First-principles data

1. Nb4W2RuCu in R-3m: HISS theoretical band gap 0.00 eV